DFT results

When a random substitutional alloy of CdSnAs0.75P1.25 (space group I-42d, no. 122) is calculated with r²SCAN+rVV10, the mean nearest neighbour distances (Cd–As) is 2.64 Å, the mean nearest neighbour distances (Cd–P) is 2.57 Å, the mean nearest neighbour distances (Sn–As) is 2.60 Å and the mean nearest neighbour distances (Sn–P) is 2.53 Å. We ran DFT-r2SCAN on Cu3WO6 (space group Pa-3) and found that its energy above hull is 32 meV/atom, its cohesive energy is 5.03 eV/atom, its density is 6.69 g/cm³ and its formation energy with spin-orbit coupling is -1.351 eV/atom. Experimentally, it has a density of 6620 kg/m³. When Cl on S's site in Cu2S (space group P43212) is calculated with r²SCAN with HSE06 band edges, the zero phonon line (hole capture at charge 0) is 1.56 eV, the relaxation energy (hole capture at charge 0) is 0.20 eV, the mean phonon energy (hole capture at charge 0) is 20 meV, the classical barrier to nonradiative capture (hole capture at charge 0) is 2.27 eV, the emission peak if radiative (hole capture at charge 0) is 1.36 eV and the emission width at 300 K (hole capture at charge 0) is 0.25 eV. When the (100) face of ordered Mg0.75Cd0.25Te (space group P-43m, no. 215) (outermost layer Mg (out of MgCd), subsurface 2 Te, from the bulk band edges) is calculated with DFT-HSE06, the ionization energy is 7.29 eV. When substitutional dysprosium on the barium site in Ba3Hf2O7 (space group I4/mmm, no. 139) (site 4e at 0 0 0.19, in the growth that favours it most) is calculated with r²SCAN with HSE06 band edges (remark: further charges may be stable), the formation energy with Fermi level at valence band top (charge +1) is -2.26 eV and the formation energy with Fermi level at valence band top (charge 0) is 2.58 eV. We ran r²SCAN with HSE06 band edges on substitutional lanthanum on the calcium site in BaCaGa4O8 (space group Imm2, no. 44) (in the growth that favours it most) and found that its formation energy with Fermi level in mid gap is -1.23 eV. When an oxygen-site vacancy in collinsite (Ca2Mg(PO4)2·2H2O) (site 2i at 0.07 0.95 0.28, in the growth that favours it most) is calculated with r²SCAN with HSE06 band edges (remark: further charges may be stable), the formation energy with Fermi level at valence band top (charge +2) is -3.32 eV and the formation energy with Fermi level at valence band top (charge 0) is 2.06 eV. We ran DFT-r2SCAN on a dilute solid solution of platinum in Ca5Ir3O12 (space group P-62m, no. 189) (remark: it replaces Ir; with a chemical potential of -1.1 eV for the replaced atom) and found that its heat of solution from its element is -0.66 eV.